crystal, space group, case, theory, remark, result
Au4Cu3In, I4/mmm, "+2.4% uniaxial strain along [100], other dimensions held", GGA-PBEsol, doubtful, E_strain 4.502 meV atom⁻¹
Al4CO4, Cmc21, +6.75% shear strain between [010] and [100], PET-OMat-S+D3(BJ) (machine-learned potential), -, E_strain 10.85 meV atom⁻¹; shearing stress 4.105 GPa
SrAu2GeO4, I222, -2% uniaxial strain along [010], r2SCAN meta-GGA, -, E_strain 2.381 meV atom⁻¹; uniaxial stress σ (positive in tension) -2.209 GPa
CaIrO3-type Fe2O3, -, +1.2% biaxial strain in the (010) plane, GGA-PBEsol, doubtful, E_strain 2.700 meV atom⁻¹; mean in-plane stress σ∥ (positive = tensile) 4.197 GPa
K4TlInCl6, C2/m, "+1.5% biaxial strain in the (010) plane, other dimensions held", r2SCAN meta-GGA, -, E_strain 1.930 meV atom⁻¹; mean in-plane stress σ∥ (positive = tensile) 0.625 GPa
AuCuIn2Bi4, P3m1, "+1% biaxial strain in the (0001) plane, other dimensions held", PET-OMat-S (machine-learned potential), -, E_strain 1.786 meV atom⁻¹; mean in-plane stress σ∥ (positive = tensile) 0.973 GPa
β-InSe, P63/mmc, -1% biaxial strain in the (0001) plane, r2SCAN+D4, -, E_strain 1.703 meV atom⁻¹; mean in-plane stress σ∥ (positive = tensile) -0.877 GPa
Rh6CuNiAl4, I4/mmm, +2.4% biaxial strain in the (001) plane, GGA-PBEsol, doubtful, E_strain 13.62 meV atom⁻¹
Pd3Cu3Au2, Cmmm, -1% biaxial strain in the (001) plane, SevenNet-l3i5 (machine-learned potential), -, E_strain 1.281 meV atom⁻¹; mean in-plane stress σ∥ (positive = tensile) -1.430 GPa
GaSCl, Amm2, +0.75% biaxial strain in the (001) plane, DFT-LDA, doubtful: it relaxed to a cell whose proportions differ from the given one's by over 8%, E_strain 0.440 meV atom⁻¹; mean in-plane stress σ∥ (positive = tensile) 0.631 GPa
NaHCl2, Pnnm, +4.5% uniaxial strain along [010], SevenNet-l3i5 (machine-learned potential), -, E_strain 1.927 meV atom⁻¹; uniaxial stress σ (positive in tension) 0.625 GPa
La2Cu2PbSn, P-6m2, -0.8% biaxial strain in the (0001) plane, PET-OMAD-S (machine-learned potential), -, E_strain 1.248 meV atom⁻¹; mean in-plane stress σ∥ (positive = tensile) -1.057 GPa
PtCuF4, Immm, +3% uniaxial strain along [100], PET-OMat-S (machine-learned potential), -, E_strain 1.611 meV atom⁻¹; uniaxial stress σ (positive in tension) 1.223 GPa
MgGeO3, Pbca, -2.25% biaxial strain in the (001) plane, GGA-PBEsol, -, E_strain 7.667 meV atom⁻¹; mean in-plane stress σ∥ (positive = tensile) -4.866 GPa
orthorhombic NaBF4, -, -1.2% uniaxial strain along [001], GGA-PBEsol, -, E_strain 0.633 meV atom⁻¹; uniaxial stress σ (positive in tension) -0.794 GPa
TaNb3Mo3Al, R3, +1.5% biaxial strain in the (11-20) plane, MACE-MPA-0 (machine-learned potential), -, E_strain 5.565 meV atom⁻¹; mean in-plane stress σ∥ (positive = tensile) 3.445 GPa
Ba4MgAgSn4, Cm, +6.75% shear strain between [100] and [010], MACE-MPA-0 (machine-learned potential), -, E_strain 7.952 meV atom⁻¹; shearing stress 1.062 GPa
TiSn3S6Se2, C2, -0.8% biaxial strain in the (100) plane, r2SCAN meta-GGA, -, E_strain 0.741 meV atom⁻¹; mean in-plane stress σ∥ (positive = tensile) -0.555 GPa
Ru2RhNi2Ga5, R-3m, -0.5% uniaxial strain along [0001], PET-OMat-S (machine-learned potential), -, E_strain 0.202 meV atom⁻¹; uniaxial stress σ (positive in tension) -0.973 GPa
GeSb2Te4, R3m, "+2.4% uniaxial strain along [11-20], other dimensions held", rev-vdW-DF2, -, E_strain 3.493 meV atom⁻¹; uniaxial stress σ (positive in tension) 1.461 GPa
LaSO, Cmce, +3.6% shear strain between [100] and [001], GGA-PBEsol, -, E_strain 2.531 meV atom⁻¹; shearing stress 1.189 GPa
CaMgCo4, F-43m, "+1.5% uniaxial strain along [001], other dimensions held", GGA-PBEsol, -, E_strain 1.408 meV atom⁻¹; uniaxial stress σ (positive in tension) 2.418 GPa
Yb3InC, Pm-3m, "-1.5% uniaxial strain along [111], other dimensions held", CHGNet 0.3.0 (machine-learned potential), -, E_strain 1.327 meV atom⁻¹; uniaxial stress σ (positive in tension) -1.084 GPa
In3B2As5, Imm2, -1.5% biaxial strain in the (100) plane, r2SCAN meta-GGA, -, E_strain 5.869 meV atom⁻¹; mean in-plane stress σ∥ (positive = tensile) -2.863 GPa
Ga3In3P2Sb4, Cm, "+3% biaxial strain in the (001) plane, other dimensions held", PET-OMat-S (machine-learned potential), -, E_strain 17.08 meV atom⁻¹; mean in-plane stress σ∥ (positive = tensile) 2.878 GPa
MgCd2Zn2O5, P1, -2% biaxial strain in the (001) plane, r2SCAN meta-GGA, -, E_strain 3.048 meV atom⁻¹; mean in-plane stress σ∥ (positive = tensile) -1.775 GPa
La3FeAl2O9, Cmmm, "+1.6% uniaxial strain along [010], other dimensions held", PET-OMat-S (machine-learned potential), -, E_strain 2.682 meV atom⁻¹; uniaxial stress σ (positive in tension) 4.717 GPa
FeGa3, P42/mnm, "+1.5% uniaxial strain along [100], other dimensions held", MACE-MPA-0+D3(BJ) (machine-learned potential), -, E_strain 1.934 meV atom⁻¹; uniaxial stress σ (positive in tension) 2.675 GPa
Cd2HfTiO6, R3, -1.5% uniaxial strain along [0001], N12, -, E_strain 1.528 meV atom⁻¹; uniaxial stress σ (positive in tension) -2.283 GPa
WO3, P-421m, +1.5% biaxial strain in the (110) plane, GGA-PBEsol, -, E_strain 4.458 meV atom⁻¹; mean in-plane stress σ∥ (positive = tensile) 3.575 GPa
Mo2AlN, P63/mmc, -1% biaxial strain in the (11-20) plane, PET-OMat-S (machine-learned potential), -, E_strain 2.670 meV atom⁻¹; mean in-plane stress σ∥ (positive = tensile) -3.114 GPa
Mg2MoInO6, R3, +2% biaxial strain in the (0001) plane, MACE-MPA-0 (machine-learned potential), -, E_strain 7.898 meV atom⁻¹; mean in-plane stress σ∥ (positive = tensile) 5.380 GPa